DFT results

Task: estimate the WC result for PbZnS2 (No. 160).
Answer: average electron effective mass 0.29 m₀

Task: estimate the r2SCAN result for HfZr2TiS6O2 (C2) (remark: doubtful).
Answer: average electron effective mass 3.19 m₀

Task: estimate the PBEsol result for Cs4SnPbCl12 (No. 123).
Answer: average electron effective mass 0.66 m₀

Q: What does LDA give for Cs2SnBr3Cl3 (Fmm2)?
A: The average electron effective mass is 0.34 m₀.

Task: estimate the PBEsol result for MgInGaSnN4 (Pm).
Answer: average electron effective mass 0.09 m₀

Q: What does PBEsol+D3(BJ) give for an isolated sheet of MgZnCl4 (No. 10) (2 layers)?
A: The average electron effective mass is 0.62 m₀.

Task: estimate the PBE result for Rb2HfI2Cl4 (No. 139) (remark: doubtful).
Answer: average electron effective mass 1.69 m₀

Task: estimate the LDA+U result for CaPbTi2O6 (No. 25) (remark: doubtful).
Answer: average electron effective mass 0.93 m₀

Q: What does r2SCAN+rVV10 give for Sb8Te4SeS7 (No. 6)?
A: The average electron effective mass is 0.28 m₀.

Task: estimate the PBE result for InGa2Al3P6 (P31m) (remark: doubtful).
Answer: average electron effective mass 0.31 m₀

Q: What does PBE+D3(BJ) give for a sheet of MoSeTe (R3m) (3 layers) (remark: doubtful: the gap is so narrow that the bands may be inverted)?
A: The average electron effective mass is 0.65 m₀.

Task: estimate the PBE result for GeSiN2O (No. 9).
Answer: average electron effective mass 0.43 m₀